DFT results

Crystal	System	Functional	Remark	Ga 2p core-level binding energy shift relative to the Ga average in the defect-free film [eV]
amorphous indium gallium oxide with an atomic In:Ga ratio of 1:2	Ga atom (neighbours O at 1.86, 1.88 and 1.94 Å; H at 1.54 Å; nearest metal Ga at 3.12 Å; 1.54 Å from the defect) at interstitial H (charge -1; as H on metal; nearest metals Ga at 1.5 Å, Ga at 2.5 Å, Ga at 3.0 Å, Ga at 3.1 Å and Ga at 3.3 Å)	r2SCAN ΔSCF	not checked against measurements; a learned potential made the glass; usually not the lowest form at this charge; without the cell's charged background, about 0.2 eV higher per unit of positive charge	-0.33
amorphous gallium zinc oxide with an atomic Ga:Zn ratio of 5:1	Ga atom (with a share of the trapped electrons; neighbours O at 1.86, 1.93 and 1.93 Å; nearest metal Ga at 2.46 Å; 1.7 Å from the defect) at an O vacancy with one H 2.1 Å away (charge -1; as H on metal; the missing O was bonded to 3 Ga; the metals nearest to the vacant site are Ga at 1.5 Å, Ga at 1.7 Å, Ga at 2.5 Å, Ga at 3.5 Å and Zn at 3.5 Å)	LAK ΔSCF on r2SCAN geometries	not checked against measurements; a learned potential made the glass; metals trap two of the electrons; without the cell's charged background, about 0.2 eV higher per unit of positive charge	-0.72